Relaxed structures from a DFT study of these cases:
- an As vacancy with added H near the interface of Al2O3 on cation-terminated In0.5Ga0.5As(001)
- an As vacancy near the interface of Al2O3 on cation-terminated In0.5Ga0.5As(001)

They can include metastable forms and reference structures, such as a clean host or a free molecule. Learned potentials proposed many of the starting structures, and made any amorphous part.

A periodic cell (Al58As47Ga28H3In28O98, charge +1, net moment 1 μB), relaxed in r2SCAN:
262
Lattice="11.849 0 0 0 11.7451 0 0.4268 0.5867 31.418" pbc="T T T"
In 6.546 5.645 0.017
In 0.48 0.136 0.05
Ga 9.118 3.157 0.101
O 7.894 10.619 0.132
Ga 2.673 3.337 0.234
In 11.453 6.649 0.279
In 6.158 0.097 0.452
Ga 8.999 9.308 0.849
Ga 2.934 9.209 0.865
As 4.402 4.774 1.527
As 7.668 1.848 1.673
As 10.28 4.749 1.663
As 7.558 7.497 1.743
As 1.698 1.702 1.824
As 1.56 7.528 1.862
As 10.567 10.822 1.888
As 4.443 10.679 2.014
In 0.08 3.266 3.114
In 5.948 3.315 3.093
Ga 9.048 0.409 3.232
Ga 3.129 6.13 3.188
Ga 8.91 6.114 3.242
In 6.03 9.006 3.267
In 0.111 9.197 3.349
Ga 3.031 0.408 3.396
As 1.721 4.676 4.639
As 7.658 10.586 4.625
As 4.474 1.855 4.743
As 10.344 1.893 4.723
As 7.556 4.676 4.714
As 10.322 7.622 4.674
As 4.357 7.654 4.725
As 1.701 10.661 4.838
In 6.064 0.297 6.126
In 0.139 6.19 6.098
Ga 8.987 9.125 6.118
In 11.925 0.445 6.243
Ga 3.063 3.282 6.185
Ga 8.964 3.267 6.198
In 5.989 6.191 6.159
Ga 3.061 9.162 6.206
As 10.373 4.762 7.629
As 1.699 7.674 7.601
As 7.596 7.684 7.598
As 4.435 10.632 7.643
As 10.336 10.601 7.605
As 7.619 1.769 7.652
As 4.404 4.737 7.661
As 1.678 1.932 7.777
Ga 8.973 6.218 9.034
In 11.922 9.112 9.05
Ga 3.019 0.309 9.1
Ga 8.985 0.288 9.089
In 6.035 3.279 9.094
Ga 3.026 6.213 9.07
In 6.004 9.125 9.093
In 11.893 3.409 9.301
H 1.992 5.39 9.996
As 4.456 1.742 10.55
As 7.67 4.717 10.544
As 4.442 7.595 10.537
As 10.372 7.592 10.53
As 1.676 10.549 10.54
As 10.343 1.73 10.611
As 7.656 10.528 10.56
In 11.928 5.919 11.857
Ga 3.012 9.007 11.945
In 6.081 0.252 12.041
Ga 8.972 3.208 12.034
In 6.075 6.163 12.018
Ga 8.99 9.023 12.034
In 11.93 11.961 12.051
Ga 3.312 2.916 12.314
As 4.387 10.474 13.347
As 1.639 7.489 13.39
As 1.613 1.758 13.542
As 7.624 1.787 13.506
As 10.365 4.602 13.539
As 4.459 4.679 13.492
As 10.327 10.463 13.501
As 7.661 7.579 13.566
Ga 3.085 11.949 14.784
Ga 3.024 6.104 14.923
In 5.997 9.13 14.893
Ga 9.001 12.015 14.898
In 5.99 3.166 15.048
In 11.822 8.887 14.984
Ga 9.033 6.071 15.053
In 11.918 3.226 15.157
As 1.592 10.625 16.178
As 4.496 1.443 16.339
As 7.462 10.758 16.304
As 4.5 7.539 16.353
As 10.379 1.55 16.504
As 7.67 4.538 16.524
As 1.779 4.702 16.502
As 10.394 7.418 16.674
Ga 2.915 9.026 17.407
Ga 8.772 9.108 17.487
Ga 3.078 2.89 17.635
In 6.424 6.436 17.792
In 0.445 0.444 18.02
Ga 8.896 2.798 18.012
O 1.536 7.992 18.149
In 6.099 0.382 18.301
In 0.51 6.182 18.331
O 7.387 8.16 18.371
O 1.625 2.101 18.575
O 7.868 1.483 18.923
O 4.352 3.325 18.93
H 9.665 3.704 19.006
O 2.832 10.02 19.069
O 8.767 10.161 19.104
O 3.382 6.017 19.497
O 4.346 0.698 19.589
Al 1.372 8.986 19.582
O 5.75 10.252 19.657
O 0.751 4.607 19.762
Al 4.592 4.832 19.779
O 6.083 5.827 19.778
Al 7.244 9.291 19.751
O 11.52 9.327 19.82
O 11.685 11.754 19.949
Al 1.173 2.936 20.07
Al 10.212 10.636 20.123
Al 4.058 10.783 20.139
O 11.815 6.944 20.459
Al 4.402 2.239 20.578
Al 8.04 1.468 20.751
O 11.485 2.493 20.811
O 6.301 2.198 20.886
O 2.29 8.315 20.936
Al 3.125 6.808 20.987
O 9.601 0.48 21.107
O 2.628 2.921 21.079
Al 0.491 5.5 21.249
O 7.223 8.204 21.182
Al 11.032 8.331 21.328
O 4.779 4.018 21.364
Al 6.227 6.709 21.353
O 9.614 9.526 21.395
O 8.596 3.091 21.491
Al 11.451 0.841 21.636
O 3.218 10.61 21.785
Al 10.323 3.279 21.941
Al 6.737 3.682 21.903
O 7.371 11.919 21.917
O 2.155 5.655 21.983
O 4.58 6.926 21.973
O 4.334 1.183 22.166
O 10.991 4.901 22.23
O 6.959 5.432 22.347
O 1.28 0.918 22.381
Al 3.099 4.072 22.434
O 9.926 7.382 22.462
Al 8.524 8.546 22.489
O 0.365 9.044 22.512
Al 2.183 9.241 22.46
Al 6.012 1.077 22.617
Al 9.006 11.49 22.809
Al 2.9 12.092 22.821
O 10.889 11.431 23.019
O 11.04 2.305 23.241
O 6.549 2.689 23.352
Al 10.312 6.024 23.488
O 1.634 3.742 23.601
O 2.909 8.094 23.626
O 4.191 4.746 23.689
O 8.58 9.956 23.66
Al 1.076 2.052 23.79
Al 3.833 6.554 23.798
O 7.629 7.681 23.822
Al 11.834 10.216 23.81
O 8.862 1.166 23.948
Al 7.308 5.979 24.035
O 1.823 10.33 24.053
O 8.981 5.166 24.23
O 6.199 0.455 24.378
O 2.828 1.283 24.354
O 11.784 6.355 24.437
Al 7.356 1.777 24.605
Al 1.213 5.1 24.728
O 5.305 6.801 24.732
Al 10.341 1.675 24.899
Al 8.199 8.934 25.092
Al 2.432 8.978 25.091
O 12.119 1.445 25.231
Al 5.065 4.659 25.242
O 6.828 4.782 25.244
O 2.662 5.934 25.248
O 11.047 9.551 25.232
O 6.378 9.539 25.387
O 9.495 7.557 25.548
Al 8.564 4.139 25.709
Al 11.43 7.766 25.702
O 10.265 3.355 25.778
Al 3.72 1.464 25.882
Al 5.421 8.152 25.889
Al 6.101 11.219 25.856
O 4.652 3.03 25.965
O 7.855 2.518 26.072
O 1.272 8.313 26.208
O 3.755 8.753 26.214
O 9.773 0.495 26.271
O 1.062 4.301 26.31
O 4.596 11.803 26.541
O 8.614 9.695 26.691
Al 10.309 10.503 26.695
Al 0.764 1.049 26.842
O 4.559 5.363 26.91
Al 2.645 5.106 27.022
O 2.419 1.493 27.122
Al 11.443 3.668 27.09
O 11.163 6.572 27.055
Al 9.398 6.652 27.057
O 6.591 7.473 27.086
O 12.12 11.174 27.062
O 6.97 12.047 27.207
O 8.752 5.038 27.255
Al 8.483 1.27 27.366
Al 2.622 8.099 27.598
Al 4.886 3.665 27.736
O 11.575 2.073 27.872
O 1.941 6.455 27.983
Al 7.646 8.838 28.034
Al 5.619 6.335 28.133
O 3.13 3.812 28.212
O 10.836 9.456 28.213
O 4.184 7.566 28.417
O 6.072 9.717 28.444
Al 5.434 12.103 28.354
O 4.94 2.093 28.47
O 8.839 2.662 28.544
O 6.296 4.614 28.479
Al 12.13 6.213 28.454
O 8.882 7.464 28.469
Al 12.225 10.422 28.624
Al 8.042 4.218 28.722
O 11.767 4.501 28.687
O 1.973 9.527 28.694
Al 3.105 1.957 28.754
O 9.252 12.046 28.818
O 3.729 11.905 29.146
Al 10.561 1.428 29.224
Al 5.208 8.573 29.437
Al 10.005 8.481 29.462
O 8.446 9.5 29.528
O 11.451 7.191 29.689
O 11.761 11.785 29.721
O 6.202 7.121 29.751
Al 3.037 10.479 29.764
Al 8.087 11.16 29.788
O 6.533 12.033 29.836
O 1.748 2.147 29.925
Al 0.657 3.549 30.018
O 8.347 4.757 30.438
O 10.91 2.69 30.576
O 4.194 9.391 30.596
H 4.162 3.3 30.694
O 1.5 4.672 31.067
O 10.48 8.841 31.18
O 2.151 10.798 31.251

A periodic cell (Al58As47Ga28H3In28O98), relaxed in r2SCAN:
262
Lattice="11.849 0 0 0 11.7451 0 0.4268 0.5867 31.418" pbc="T T T"
In 6.528 5.646 0.028
In 0.465 0.135 0.064
Ga 9.098 3.158 0.112
O 7.877 10.617 0.137
Ga 2.661 3.337 0.249
In 11.433 6.649 0.29
In 6.142 0.094 0.463
Ga 2.917 9.208 0.874
Ga 8.98 9.306 0.861
As 4.375 4.78 1.53
As 7.645 1.85 1.684
As 10.262 4.747 1.671
As 1.681 1.699 1.835
As 7.534 7.5 1.753
As 1.535 7.537 1.875
As 10.548 10.82 1.897
As 4.424 10.678 2.025
In 0.052 3.252 3.133
In 5.906 3.309 3.103
Ga 9.034 0.411 3.248
Ga 3.099 6.132 3.201
Ga 8.889 6.118 3.252
In 6.011 9.008 3.291
Ga 3.01 0.403 3.419
In 0.088 9.205 3.376
As 1.692 4.675 4.647
As 7.639 10.591 4.636
As 10.324 1.886 4.745
As 7.526 4.666 4.7
As 10.301 7.623 4.688
As 4.327 7.652 4.739
As 4.444 1.851 4.769
As 1.661 10.682 4.87
In 11.913 6.127 6.12
Ga 8.97 9.134 6.139
In 6.043 0.292 6.157
Ga 2.981 3.248 6.21
Ga 8.931 3.271 6.206
In 5.99 6.194 6.154
Ga 3.039 9.18 6.216
In 11.919 0.492 6.326
As 10.317 4.714 7.645
As 1.621 7.676 7.604
As 7.561 7.701 7.605
As 10.329 10.596 7.623
As 7.61 1.761 7.659
As 4.426 4.665 7.656
As 4.4 10.636 7.666
As 1.611 2.011 7.879
Ga 3.332 6.465 8.803
Ga 8.96 6.232 9.028
Ga 8.996 0.302 9.12
Ga 3.026 0.372 9.132
In 11.881 9.131 9.14
In 6.005 9.161 9.124
In 6.045 3.216 9.176
In 11.926 3.663 9.508
As 4.474 1.715 10.618
As 10.377 1.761 10.572
As 7.68 4.713 10.555
As 4.458 7.588 10.607
As 10.345 7.573 10.565
As 7.66 10.539 10.588
As 1.675 10.578 10.555
H 2.463 4.265 11.162
In 11.946 5.724 11.644
Ga 8.996 3.183 12.046
Ga 2.943 8.996 11.976
Ga 8.995 9.02 12.033
In 6.071 0.24 12.068
In 11.945 0.284 12.075
Ga 3.181 3.219 12.076
In 6.094 6.092 12.097
As 1.593 7.378 13.314
As 4.378 10.44 13.353
As 1.708 1.818 13.479
As 7.643 1.762 13.519
As 10.393 4.619 13.515
As 10.356 10.459 13.482
As 4.53 4.612 13.576
As 7.677 7.58 13.577
Ga 3.073 11.971 14.741
Ga 3.058 6.083 14.879
In 11.852 8.843 14.928
In 5.993 9.109 14.901
Ga 9.03 11.992 14.89
Ga 9.062 6.046 15.042
In 6.04 3.137 15.092
In 11.95 3.192 15.086
As 1.599 10.611 16.143
As 4.498 1.417 16.339
As 7.475 10.742 16.296
As 4.492 7.525 16.36
As 10.398 1.549 16.486
As 1.79 4.682 16.468
As 7.717 4.523 16.551
As 10.412 7.414 16.657
Ga 2.911 9.028 17.395
Ga 8.779 9.089 17.476
Ga 3.08 2.88 17.618
In 6.431 6.416 17.775
In 0.451 0.431 17.99
Ga 8.924 2.785 18.013
O 1.544 7.979 18.15
In 6.1 0.37 18.279
In 0.526 6.159 18.287
O 7.395 8.139 18.366
O 1.632 2.085 18.573
O 7.869 1.475 18.922
O 4.347 3.316 18.932
H 9.711 3.64 19.039
O 2.821 10.018 19.068
O 8.767 10.143 19.104
O 3.378 6.009 19.501
O 4.356 0.687 19.602
Al 1.371 8.97 19.577
Al 7.24 9.276 19.736
O 5.743 10.229 19.655
O 0.75 4.601 19.751
Al 4.591 4.826 19.772
O 6.08 5.822 19.776
O 11.521 9.322 19.824
O 11.679 11.749 19.931
Al 1.175 2.93 20.057
Al 10.21 10.626 20.111
Al 4.056 10.772 20.132
O 11.823 6.947 20.464
Al 4.4 2.235 20.569
Al 8.04 1.465 20.742
O 11.495 2.485 20.82
O 6.302 2.197 20.891
O 2.295 8.316 20.94
Al 3.123 6.805 20.985
O 9.603 0.477 21.104
O 2.624 2.917 21.079
Al 0.492 5.497 21.234
O 7.225 8.198 21.179
Al 6.224 6.704 21.344
Al 11.035 8.327 21.328
O 4.778 4.018 21.363
O 9.62 9.529 21.401
O 8.597 3.087 21.494
Al 11.457 0.823 21.611
O 3.219 10.613 21.79
Al 10.326 3.272 21.938
Al 6.738 3.682 21.899
O 7.373 11.921 21.919
O 2.154 5.651 21.984
O 4.579 6.925 21.975
O 4.333 1.197 22.173
O 10.993 4.897 22.222
O 6.959 5.433 22.345
O 1.274 0.913 22.381
Al 3.1 4.068 22.428
O 9.922 7.38 22.464
Al 8.522 8.546 22.485
O 0.364 9.041 22.516
Al 2.182 9.243 22.461
Al 6.014 1.084 22.608
Al 9.008 11.488 22.802
Al 2.901 12.1 22.814
O 10.891 11.434 23.018
O 11.037 2.321 23.258
O 6.551 2.694 23.353
Al 10.314 6.015 23.476
O 1.634 3.738 23.604
O 2.906 8.093 23.628
O 4.187 4.747 23.688
O 8.577 9.957 23.66
Al 1.061 2.051 23.785
Al 3.83 6.553 23.789
O 7.624 7.682 23.823
Al 11.831 10.216 23.81
O 8.863 1.161 23.951
Al 7.312 5.978 24.029
O 1.816 10.326 24.061
O 8.982 5.167 24.232
O 6.196 0.458 24.377
O 2.821 1.281 24.355
O 11.777 6.351 24.44
Al 7.357 1.776 24.6
Al 1.21 5.096 24.726
O 5.293 6.801 24.737
Al 10.337 1.678 24.901
Al 8.193 8.936 25.09
Al 2.423 8.973 25.092
O 12.114 1.444 25.235
Al 5.06 4.67 25.242
O 6.825 4.789 25.245
O 2.656 5.932 25.25
O 11.041 9.552 25.234
O 6.369 9.542 25.389
O 9.486 7.562 25.555
Al 8.558 4.141 25.712
Al 11.421 7.763 25.702
O 10.257 3.356 25.788
Al 3.712 1.468 25.88
Al 5.411 8.154 25.889
Al 6.095 11.224 25.855
O 4.644 3.037 25.966
O 7.849 2.519 26.069
O 1.263 8.31 26.21
O 3.745 8.754 26.219
O 9.768 0.497 26.278
O 1.054 4.302 26.312
O 4.591 11.809 26.541
O 8.604 9.7 26.691
Al 10.303 10.504 26.696
Al 0.757 1.05 26.845
O 4.551 5.368 26.914
Al 2.636 5.109 27.022
O 2.412 1.496 27.124
Al 11.437 3.669 27.095
O 11.154 6.573 27.06
Al 9.389 6.655 27.062
O 6.579 7.478 27.09
O 12.114 11.175 27.067
O 6.963 12.049 27.211
O 8.74 5.042 27.258
Al 8.475 1.274 27.368
Al 2.612 8.1 27.602
Al 4.875 3.668 27.737
O 11.568 2.073 27.876
O 1.931 6.456 27.986
Al 7.635 8.844 28.034
Al 5.609 6.338 28.138
O 3.121 3.815 28.214
O 10.826 9.459 28.218
O 4.172 7.568 28.424
O 6.059 9.72 28.447
Al 5.425 12.106 28.356
O 4.929 2.095 28.472
O 8.825 2.667 28.543
O 6.285 4.617 28.483
Al 12.121 6.215 28.46
O 8.871 7.469 28.472
Al 12.215 10.424 28.629
Al 8.03 4.222 28.726
O 11.759 4.502 28.691
O 1.964 9.528 28.698
Al 3.095 1.961 28.758
O 9.24 12.053 28.826
O 3.719 11.906 29.147
Al 10.555 1.428 29.23
Al 5.197 8.575 29.443
Al 9.993 8.485 29.466
O 8.435 9.507 29.525
O 11.442 7.196 29.694
O 11.752 11.785 29.727
O 6.191 7.123 29.756
Al 3.027 10.481 29.769
Al 8.075 11.166 29.794
O 6.52 12.036 29.841
O 1.734 2.145 29.925
Al 0.645 3.548 30.026
O 8.333 4.759 30.442
O 10.896 2.692 30.579
O 4.183 9.393 30.602
H 4.14 3.286 30.705
O 1.489 4.67 31.072
O 10.458 8.838 31.186
O 2.139 10.798 31.253

A periodic cell (Al58As47Ga28H3In28O98, charge +2), relaxed in r2SCAN:
262
Lattice="11.849 0 0 0 11.7451 0 0.4268 0.5867 31.418" pbc="T T T"
In 0.48 0.122 0.029
In 6.552 5.627 -0.003
Ga 9.119 3.139 0.089
O 7.891 10.603 0.123
Ga 2.666 3.317 0.212
In 11.458 6.615 0.262
In 6.152 0.075 0.438
Ga 2.933 9.187 0.85
Ga 8.995 9.287 0.829
As 4.4 4.756 1.5
As 7.667 1.822 1.655
As 10.272 4.729 1.656
As 7.554 7.477 1.728
As 1.699 1.677 1.81
As 1.566 7.493 1.834
As 10.565 10.802 1.869
As 4.445 10.653 2.002
In 5.939 3.286 3.048
In 0.073 3.238 3.082
Ga 9.04 0.38 3.207
Ga 3.139 6.109 3.162
Ga 8.899 6.091 3.225
In 6.026 8.978 3.251
In 0.101 9.151 3.298
Ga 3.03 0.378 3.376
As 1.717 4.655 4.604
As 7.654 10.556 4.613
As 4.484 1.825 4.713
As 10.333 1.869 4.697
As 7.52 4.658 4.684
As 4.359 7.625 4.718
As 10.313 7.601 4.657
As 1.71 10.586 4.79
In 6.061 0.268 6.105
In 11.909 0.349 6.14
Ga 8.919 3.243 6.137
Ga 3.09 3.282 6.121
In 0.156 6.184 6.053
Ga 8.98 9.098 6.105
In 5.975 6.164 6.162
Ga 3.061 9.116 6.203
As 1.75 1.798 7.638
As 7.607 1.752 7.635
As 10.327 4.771 7.551
As 1.69 7.634 7.611
As 7.603 7.649 7.601
As 4.444 10.592 7.631
As 10.323 10.582 7.595
As 4.371 4.722 7.665
In 11.691 3.022 8.852
In 11.934 9.115 9.026
Ga 3.047 0.259 9.102
Ga 8.953 0.258 9.077
In 6.018 3.261 9.065
Ga 2.945 6.134 9.106
Ga 8.951 6.174 9.053
In 5.984 9.07 9.086
H 1.922 5.28 10.009
As 4.449 1.744 10.543
As 7.627 4.716 10.542
As 4.395 7.556 10.535
As 10.331 7.641 10.508
As 1.667 10.549 10.539
As 10.325 1.708 10.615
As 7.609 10.525 10.552
Ga 3.048 9.054 11.932
In 6.088 0.287 12.044
Ga 8.961 3.247 12.002
In 6.061 6.188 12.036
Ga 8.955 9.069 12.035
In 11.949 11.969 12.065
Ga 3.344 2.926 12.325
In 11.72 6.377 12.281
As 4.406 10.508 13.353
As 1.615 1.796 13.534
As 7.643 1.823 13.5
As 4.46 4.7 13.51
As 1.728 7.651 13.538
As 10.324 10.489 13.504
As 10.35 4.602 13.569
As 7.657 7.601 13.572
Ga 3.098 11.991 14.781
Ga 9.004 0.299 14.903
In 6.005 9.159 14.91
Ga 3.053 6.111 14.986
In 6.004 3.192 15.06
Ga 9.015 6.098 15.089
In 11.812 8.996 15.091
In 11.941 3.244 15.189
As 1.624 10.694 16.218
As 4.51 1.467 16.343
As 7.467 10.79 16.312
As 4.519 7.569 16.379
As 10.384 1.571 16.511
As 7.671 4.562 16.546
As 1.782 4.726 16.534
As 10.392 7.444 16.698
Ga 2.926 9.054 17.426
Ga 8.77 9.138 17.503
Ga 3.089 2.903 17.651
In 6.433 6.46 17.819
Ga 8.906 2.815 18.033
In 0.446 0.476 18.05
O 1.531 8.028 18.145
In 6.104 0.403 18.326
In 0.526 6.209 18.371
O 7.388 8.19 18.382
O 1.627 2.131 18.579
O 7.878 1.5 18.929
O 4.364 3.342 18.932
H 9.676 3.732 19.014
O 2.84 10.038 19.08
O 8.768 10.191 19.111
O 3.376 6.028 19.5
O 4.342 0.717 19.585
Al 1.373 9.012 19.591
O 5.758 10.28 19.664
O 0.751 4.622 19.776
Al 4.591 4.847 19.79
O 6.082 5.843 19.788
Al 7.25 9.316 19.771
O 11.517 9.34 19.82
O 11.69 11.767 19.965
Al 1.173 2.952 20.083
Al 10.214 10.654 20.137
Al 4.064 10.804 20.153
O 11.815 6.953 20.462
Al 4.405 2.251 20.588
Al 8.042 1.478 20.763
O 11.481 2.506 20.809
O 6.302 2.205 20.887
O 2.289 8.324 20.935
Al 3.123 6.817 20.996
O 9.603 0.492 21.115
O 2.632 2.93 21.082
O 7.22 8.218 21.189
Al 0.486 5.511 21.268
Al 11.03 8.343 21.332
O 4.781 4.026 21.369
Al 6.228 6.721 21.367
O 9.61 9.536 21.395
O 8.594 3.102 21.496
Al 11.448 0.863 21.661
O 3.222 10.614 21.789
Al 10.32 3.291 21.946
Al 6.738 3.69 21.911
O 7.37 11.921 21.916
O 2.154 5.663 21.989
O 4.578 6.928 21.977
O 4.335 1.182 22.164
O 10.985 4.911 22.241
O 1.284 0.925 22.384
Al 3.097 4.079 22.44
O 6.954 5.439 22.355
O 9.928 7.392 22.462
Al 8.525 8.552 22.494
O 0.367 9.054 22.509
Al 2.186 9.245 22.465
Al 6.012 1.076 22.621
Al 9.005 11.493 22.816
Al 2.901 12.092 22.825
O 10.887 11.434 23.028
O 11.042 2.296 23.229
O 6.544 2.69 23.355
Al 10.302 6.038 23.5
O 1.632 3.746 23.6
O 2.912 8.095 23.626
O 4.192 4.744 23.694
O 8.582 9.961 23.665
Al 1.086 2.055 23.797
Al 3.837 6.554 23.809
O 7.635 7.685 23.823
Al 11.837 10.22 23.814
O 8.857 1.173 23.947
Al 7.286 5.99 24.049
O 1.828 10.334 24.054
O 8.971 5.174 24.234
O 6.196 0.454 24.378
O 2.831 1.285 24.355
O 11.788 6.361 24.433
Al 7.351 1.778 24.611
Al 1.214 5.107 24.727
O 5.325 6.804 24.72
Al 10.342 1.669 24.894
Al 8.204 8.934 25.094
Al 2.437 8.98 25.092
O 12.121 1.446 25.23
Al 5.069 4.628 25.24
O 6.826 4.77 25.247
O 2.665 5.938 25.248
O 11.051 9.548 25.232
O 6.385 9.536 25.386
O 9.502 7.553 25.542
Al 8.565 4.135 25.702
Al 11.437 7.767 25.701
O 10.267 3.35 25.766
Al 3.721 1.45 25.885
Al 5.429 8.15 25.886
Al 6.101 11.213 25.853
O 4.659 3.009 25.966
O 7.856 2.515 26.079
O 1.278 8.312 26.207
O 3.762 8.748 26.21
O 1.066 4.298 26.306
O 9.775 12.234 26.264
O 4.595 11.789 26.542
O 8.619 9.688 26.694
Al 10.312 10.498 26.695
Al 0.764 1.043 26.841
O 4.565 5.348 26.9
Al 2.651 5.099 27.019
Al 9.405 6.642 27.048
O 11.169 6.564 27.046
O 2.419 1.483 27.123
Al 11.444 3.662 27.079
O 6.6 7.463 27.078
O 12.12 11.168 27.058
O 6.969 12.041 27.202
O 8.76 5.026 27.251
Al 8.485 1.257 27.359
Al 2.627 8.09 27.592
Al 4.89 3.654 27.736
O 11.577 2.069 27.868
O 1.947 6.446 27.98
Al 7.655 8.822 28.032
Al 5.627 6.322 28.121
O 3.134 3.804 28.21
O 10.843 9.444 28.21
Al 5.434 12.095 28.348
Al 12.136 6.202 28.442
O 4.192 7.553 28.405
O 6.084 9.705 28.444
O 4.942 2.084 28.473
O 8.859 2.647 28.547
O 6.304 4.601 28.474
O 8.888 7.45 28.463
Al 12.228 10.414 28.617
Al 8.05 4.203 28.712
O 11.767 4.493 28.679
O 1.977 9.518 28.687
Al 3.108 1.948 28.752
O 9.25 12.027 28.806
O 3.73 11.898 29.147
Al 10.546 1.428 29.21
Al 5.213 8.56 29.428
Al 10.014 8.464 29.455
O 8.454 9.481 29.531
O 6.207 7.107 29.741
O 11.455 7.175 29.679
O 11.757 11.779 29.711
Al 3.04 10.467 29.755
Al 8.086 11.142 29.775
O 6.534 12.02 29.827
O 1.752 2.142 29.925
Al 0.652 3.538 30.007
O 8.349 4.741 30.432
O 10.91 2.679 30.573
O 4.197 9.377 30.587
H 4.165 3.281 30.685
O 1.491 4.659 31.066
O 10.485 8.813 31.179
O 2.151 10.781 31.244
